Simulation summary

hybrid DFT (HSE06) run on monoclinic P21/c ZrO₂ co-doped with In (6.25%) and Ta (6.25%) on the cation sublattice, zero external stress, random alloy modelled by one Zr₂₈In₂Ta₂O₆₄ SQS finished: mean strain-clamped static permittivity, electronic plus ionic = 19.7, smallest principal component of the clamped static dielectric tensor = 16.4, intermediate principal low-frequency dielectric constant at constant strain, ionic plus electronic = 20.5, highest principal component of the static clamped-strain permittivity = 22.2
ωB97M-V//ωB97X-D3(BJ) run on gas-phase DI channel e⁻ + CFBrI₂ → 2e⁻ + CFBrI⁺ + I finished: reaction threshold energy from thermochemistry at 0 K = 9.57 eV
scalar-relativistic r2SCAN run on isolated neutral F–As diatomic system, lowest electronic state located, positive if the negative end points away from As finished: dipole moment at a separation of 0.45 Å = 0.98 D, dipole moment at a separation of 0.5 Å = -0.36 D, dipole moment at a separation of 0.6 Å = -4.06 D, dipole moment at a separation of 0.7 Å = -3.72 D, dipole moment at a separation of 0.8 Å = -3.44 D, dipole moment at a separation of 0.9 Å = -3.07 D
rev-vdW-DF2//r2SCAN+rVV10 run on uncovered monoclinic HfO₂ (1̄11), ligand transfer O* + MoF6 → O-MoF5* + F*, which hands F to a top Hf atom (originally bonded to 6 O), 1.31 nm² surface cell (remark: not checked against measurements; a higher saddle may lie on the way) finished: activation energy from the adsorbed state = 0.17 eV, energy of the TS referenced to the separated reactants = -2.05 eV, Ea,rev = 0.45 eV
PBEsol + dilute-defect thermodynamics run on Os₂Al₃ (#139), Al-site vacancy, aluminum site at Wyckoff position 4e (remark: not checked against measurements) finished: effective defect formation energy in the stoichiometric compound at low temperature = 2.37 eV
hybrid DFT (HSE06) run on 4H-silicon carbide (#186), Si self-interstitial, 4H polytype, charge -1, spin 1/2, about C1 symmetry, nucleus: Si with 2 C at 1.84 to 1.87 Å and 4 Si at 2.04 to 2.55 Å, part of the defect, 2.04 Å from the atom with the most spin (remark: this charge is never the stable one; rough, as it's sensitive to the k-mesh; the isotropic part lacks core polarization) finished: ²⁹Si principal hyperfine coupling constant (smallest in magnitude) = 6.20 MHz, intermediate-magnitude principal value of the ²⁹Si hyperfine tensor = -6.55 MHz, largest-magnitude principal value of the ²⁹Si hyperfine tensor = 7.28 MHz
PBE0-D3(BJ)//ωB97X-D3(BJ) run on gas-phase dissociation Zn(NEtMe) → Zn + NEtMe (remark: not checked against measurements) finished: bond dissociation energy at 0 K = 0.38 eV
harmonic transition-state theory on r2SCAN+rVV10//rev-vdW-DF2 run on the reaction CNH2* → CNH* + H* on Al-terminated θ-CuAl2(001) (remark: the same calculation in rev-vdW-DF2 missed its lab check on barriers) finished: log10(k1/s⁻¹), forward step, T = 200 °C = 0.6, log10(k1/s⁻¹), forward step, T = 300 °C = 2.8, log10(k1/s⁻¹), forward step, T = 400 °C = 4.4, log10 of the reverse rate constant in s⁻¹ at 300 °C, per site at unit coverages = 3.7
DD-RSH-CAM run on Si₂CN₄ (silicon carbodiimide nitride) (#41), Ga on the Si site (remark: this charge state isn't settled) finished: nearest-neighbor Ga-N distance (charge state 0) = 1.85 Å, off-center distance of the Ga dopant, charge state 0 = 0.07 Å, nearest-neighbor Ga-N distance (charge state -1) = 1.86 Å, off-center distance of the Ga dopant, charge state -1 = 0.08 Å, nearest-neighbor Ga-N distance (charge state -3) = 1.85 Å, off-center distance of the Ga dopant, charge state -3 = 0.10 Å
DFT (r2SCAN) run on Cl substituting for Ti at the coincidence interface of C54 TiSi2(001) with Si-terminated 3C-SiC(111), substituting for Ti 3.2 Å from the interface plane, one solute atom per 0.59 nm², matched at 3:7 surface cells, rotated by 10.7°, SiC strained by 1.6% and 1%, with a the shortest axis and c the longest (remark: not checked against measurements; an idealized interface, with no sites tried inside the SiC; the two sides sheared, so it depends on the coverage; the solute relaxes over 1 Å off that site) finished: solute binding energy relative to a substitutional site in bulk TiSi₂, negative if bound = -1.64 eV
DFT (r2SCAN) run on a-In–Ga–Zn–O with cation ratio In:Ga:Zn = 4:2:3, Zn atom (bonded to 4 O; 3.49 Å from the defect) at an O vacancy holding two H (charge +2; as one H on metal and a hydroxyl; the missing O was bonded to 2 In and 2 Ga; nearest metals Ga at 1.8 Å, Ga at 2.2 Å, In at 2.4 Å, In at 2.5 Å and Zn at 3.5 Å) (remark: such values missed their lab check; a learned potential made the glass) finished: ⁶⁷Zn C_Q = 18.5 MHz, electric field gradient asymmetry parameter = 0.88
ωB97M-V//PBE0-D3(BJ) run on gas-phase reaction In(NEtMe)3 + NH3 → In(NH2)(NEtMe)2 + HNEtMe (remark: not checked against measurements) finished: reaction enthalpy at 298 K = -1.6 kJ/mol, ΔG (298 K, 1 bar) = -15 kJ/mol, ΔG (500 K, 1 bar) = -25 kJ/mol, ΔG (700 K, 1 bar) = -36 kJ/mol
hybrid DFT (HSE06) run on zinc-blende GaAs (F-43m), Cr on Ga's site, net spin 2 μB at charge +1 and 3 μB at charge 0 (remark: may be a broken-symmetry spin state) finished: donor level (+1/0) above Ev = 0.06 eV, donor level (+1/0) below Ec = 1.29 eV [experiment: GaAs (F-43m): defect level above the valence band 0.4 eV (for Cr, donor, substitutional, absorption photoionization)]
hybrid DFT (HSE06) run on F_ad on the S-terminated surface of free-standing monolayer MoSSe (Janus 2H) (remark: such sites, shapes and spins missed their lab check) finished: perpendicular height of the F atom above the sheet's outermost atomic plane for q = 0 = 1.64 Å, atomic charge of F by Bader partitioning, total charge 0 = -0.57 e, total spin moment, charge state -1 = 0.0 Bohr magnetons, F–S bond length to the nearest neighbor (q = -1) = 2.46 Å, perpendicular height of the F atom above the sheet's outermost atomic plane for q = -1 = 1.66 Å, atomic charge of F by Bader partitioning, total charge -1 = -0.75 e
DFT (r2SCAN) run on amorphous In₂O₃ (a-In₂O₃), O atom (bonded to 3 In; 3.92 Å from the defect) at interstitial H (charge -1; as a hydroxyl; nearest metals In at 2.6 Å, In at 2.6 Å, In at 2.8 Å, In at 2.9 Å and In at 3.0 Å) (remark: not checked against measurements; a learned potential made the glass; it may ionize in a larger cell; metals trap two of the electrons, and in HSE06 such forms are almost never as stable as charge +1; includes a lasting rearrangement of the glass; without the cell's charged background, about 0.2 eV higher per unit of positive charge; with the core hole its sign may differ) finished: O 1s binding energy shift in the initial-state approximation, relative to the O mean in the pristine film = -0.38 eV, initial-state O 1s core-level binding energy shift relative to the same atom in the defect-free structure = 0.22 eV
ωB97X-D3(BJ) run on gaseous SnMe3(OAc)⁻, doublet, rearranged, anion of: (acetato)trimethyltin (remark: the ion is at best metastable) finished: shortest d(Sn–C) = 2.163 Å, shortest d(Sn–O) = 2.368 Å
r2SCAN-D4/SMD//B3LYP-D4 run on the aqueous cleavage of the Si-C bond of Si(OSiH3)3-CH3 (a cluster model of a low-k organosilicate) by water (helped by ethylenediamine), 3 further explicit waters, etchant at 1 mol/L, associative path (remark: this method missed its lab check) finished: Gibbs free energy barrier at 25 °C (largest rise from the reactants or any preceding minimum) = 147.4 kJ/mol, log10 of the Eyring rate constant per bond (s⁻¹) at 25 °C and 1 M etchant = -13.0
ωB97M-V//r2SCAN+rVV10 run on amorphous TiO₂ with 4.1×10¹⁴ OH/cm², reaction O-[C3H9Si]* + HfCl4 → O-HfCl3* + [C3H9Si]Cl at a full inhibitor layer of (dimethylamino)trimethylsilane (bound by SiMe3(NMe2) + H* → SiC3H9* + C2H7N; 3.4 per nm²), 1.46 nm² supercell (remark: not checked against measurements; includes a rearrangement of the surface; one patch of a glass that a learned potential made) finished: final-state energy with products adsorbed, relative to reactants at infinite separation = -1.43 eV
ωB97M-V without VV10//ωB97X-D3(BJ) run on gaseous PbO, name: lead monoxide (remark: not checked against measurements) finished: mean static electronic polarizability volume α′ = 6.29 Å^3
scalar-relativistic PBE0 run on isolated neutral Ti–Hg diatomic system, lowest electronic state found, relative to the separated-atom limit (remark: not checked against measurements) finished: potential energy of interaction with the atoms 0.3 Å apart = 9863.0 eV, potential energy of interaction with the atoms 0.35 Å apart = 6603.5 eV, potential energy of interaction with the atoms 0.4 Å apart = 4525.6 eV, potential energy of interaction with the atoms 0.45 Å apart = 3189.7 eV, potential energy of interaction with the atoms 0.5 Å apart = 2315.3 eV, potential energy of interaction with the atoms 0.6 Å apart = 1293.8 eV
harmonic transition-state theory on optB88-vdW//rev-vdW-DF2 run on the reaction C2H4* → 2 CH2* on Ru(10-11) (remark: the same calculation in rev-vdW-DF2 missed its lab check on barriers) finished: log10(k1/s⁻¹), forward step, T = 200 °C = 5.1, log10(k1/s⁻¹), forward step, T = 300 °C = 6.6, log10(k1/s⁻¹), forward step, T = 400 °C = 7.6, log10 of the reverse rate constant in s⁻¹ at 300 °C, per site at unit coverages = 3.5, log10 γ at 300 °C, γ = reaction probability per gas-surface collision = 0.0
DFT (PBEsol) run on Σ11 (77-1)/(-5-57)[1-10] asymmetric tilt grain boundary in diamond-cubic Ge (remark: not checked against measurements; a lower structure may exist; may depend on the cell's size) finished: W_sep = 1.72 J m-2
transition-state theory on ωB97M-V//r2SCAN+rVV10 run on amorphous Al2O3 with 7.2 OH per nm², reaction [C2H3O2]* + Mo(MeCp)(CO)2(NO) → [C2H3O2]Mo(MeCp)(CO)(NO)* + CO (Mo(MeCp)(CO)2(NO) = dicarbonyl(methylcyclopentadienyl)(nitrosyl)molybdenum) at a full inhibitor layer of acetic acid (bound by AcOH + OH* → C2H3O2* + H2O; 5.4 per nm²), less one molecule per cell,, 1.11 nm² cell, gas at 10 Pa (remark: not checked against measurements; one patch of a glass that a learned potential made; the reference layer relaxed to a lower form; the slab has a lower form; with estimated vibrations) finished: −kB d ln k_des/d(1/T) of the gaseous product at 250 °C = 0.17 eV, log10 k_des (k_des in s⁻¹) for the gaseous product at 250 °C = 12.2
ωB97X-D3(BJ) run on gaseous GeBr3⁺, singlet, cation of: tribromogermyl radical finished: center–ligand internuclear distance R(Ge–Br) = 2.189 Å, Br–Ge–Br valence angle = 120 degrees
r2SCAN+rVV10 run on clean Si(001)-(2×1) surface, reaction GeH4(g) → GeH3* + H* (dissociative adsorption) at neighbouring atoms of two dimers in one row (bare Ge and bare Ge), 2.36 nm² surface cell (remark: a state with two lone dangling bonds may have a lower, spin-polarized form) finished: ZPE correction to the reaction energy, separated reactants → product = 0.04 eV
ωB97X-D3(BJ) run on gas-phase formation of WClF₅ and SiCl₃F from WF₆ and SiCl₄ via ligand exchange finished: entropy of activation at 298 K and 1 bar (singlet pathway, from separated reactants) = -162.3 J/(mol K), ZPE contribution to ΔH‡ relative to the separated reactants on the singlet surface = 4.0 kJ/mol
ωB97X-D3(BJ) run on gaseous Ir(EtCp)(cod)⁺, doublet, cation of: (1,5-cyclooctadiene)(ethylcyclopentadienyl)iridium finished: shortest centre–ligand Ir–C bond distance = 2.162 Å, longest center-to-ligand Ir–C distance = 2.239 Å, EtCp-Ir-cod angle = 164 degrees
ωB97M-V//ωB97X-D3(BJ) run on the gas-phase dissociative ionization e⁻ + InH2Et → InH2 + C2H5⁺ + 2 e⁻ (remark: not checked against measurements) finished: reaction threshold energy from thermochemistry at 0 K = 10.51 eV
DFT (PBEsol) run on MoSi₂ (molybdenum disilicide), [11̄1] step on the (110) surface, C11b structure, unreconstructed, one layer high, from the vicinal (3 2 -1) surface with terraces 9.8 Å wide, lowest-energy edge termination in PBEsol at midway chemical potentials, whose least coordinated atom is Si with 5 neighbours, stoichiometric, for the Mo atom with 7 neighbours within 3.13 Å finished: displacement u⊥ from the bulk lattice site (normal to the vicinal plane, positive outwards) = -0.11 Å, average relative bond-length change Δd/d_bulk = -2.2 %, centroid of the occupied d-projected DOS with respect to EF = -2.29 eV
RPBE//rev-vdW-DF2 run on dissociation of adsorbed BH₃ into adsorbed BH₂ and H on Cl-precovered Mo(110) (5.3 Cl atoms per nm²), surface cell area 1.12 nm² (remark: the layer rearranges into a higher form than its reference, and a lower one may exist) finished: Ea of the reverse step, with the products adsorbed apart as the reference = 0.50 eV
ωB97M-V//ωB97X-D3(BJ) run on the gas-phase dissociation Ru(OH)3⁺ → Ru(OH)2 + OH⁺ (remark: not checked against measurements) finished: ΔE_diss(0 K) = 7.41 eV
DFT (r2SCAN) run on amorphous InGaZnO₄ generated with a cooling rate of 270 K/ps, Ga atom (with a share of the trapped electrons; neighbours O at 1.85, 1.92 and 1.96 Å; nearest metal In at 2.76 Å; 1.69 Å from the defect) at an O vacancy (charge 0; the missing O was bonded to 1 In, 1 Ga and 2 Zn; nearest metals Ga at 1.7 Å, In at 1.8 Å, Zn at 2.5 Å, Zn at 2.6 Å and Ga at 3.4 Å) (remark: a learned potential made the glass) finished: increase in s-electron count within the atomic sphere relative to the same atom without the defect = 0.10